First-principles data

With DFT-r2SCAN, we obtain for a scandium-for-calcium substitution in GaCaSrSi (space group Amm2, No. 38) (1 of 7 replaced) a unit cell dimension a of 4.134 angstrom, a lattice constant b of 4.534 angstrom, a unit-cell parameter c of 11.47 angstrom, an average distance from the dopant site to its 7 nearest neighbors of 3.075 angstrom and a change in average atomic volume of -1.536 %.

Calculations on a gallium-for-aluminum substitution (site 1 of 3) in Al₅Ag (space group P4/mmm, No. 123) (1 of 20 replaced) with DFT-r2SCAN yield a unit cell dimension a of 2.873 angstrom, a unit-cell parameter c of 11.77 angstrom, an average distance from the dopant site to its 12 nearest neighbors of 2.842 angstrom and a change in average atomic volume of 0.120 %.

With DFT-PBEsol, we obtain for ErY₁₁O₁₈ (space group P31m, No. 157) a unit cell dimension a of 6.297 angstrom and a unit-cell parameter c of 11.56 angstrom.

With DFT-r2SCAN, we obtain for CoK₅SeO₂ (space group P4/mmm, No. 123) a unit cell dimension a of 5.296 angstrom and a unit-cell parameter c of 8.727 angstrom.

Calculations on a mercury-for-silver substitution in InCuAgPd₂ (space group R3m, No. 160) (1 of 7 replaced) with DFT-r2SCAN yield a unit cell dimension a of 2.939 angstrom, a unit-cell parameter c of 32.59 angstrom, an average distance from the dopant site to its 12 nearest neighbors of 2.884 angstrom and a change in average atomic volume of 0.698 %.

Calculations on Fe2P2O7 (space group P21/c) with DFT-HSE06 yield a unit cell dimension a of 4.544 angstrom, a lattice constant b of 9.900 angstrom, a unit-cell parameter c of 5.578 angstrom, a calculated density of 3.819 g/cm^3, an average nearest-neighbor distance of 1.609 angstrom and a β (conventional cell) of 98.16 °.

Calculations on AgZr₂S₄ (space group I4₁/amd, No. 141) with DFT-r2SCAN yield a unit cell dimension a of 7.583 angstrom and a unit-cell parameter c of 10.72 angstrom.

With DFT-HSE06, we obtain for a germanium-for-aluminum substitution in Na₃AlF₆ (sodium aluminum hexafluoride) (space group P2₁/c, No. 14) (1 of 4 replaced) a unit cell dimension a of 5.447 angstrom, a lattice constant b of 5.670 angstrom, a unit-cell parameter c of 9.560 angstrom, an average distance from the dopant site to its 6 nearest neighbors of 1.979 angstrom and a change in average atomic volume of 2.788 %.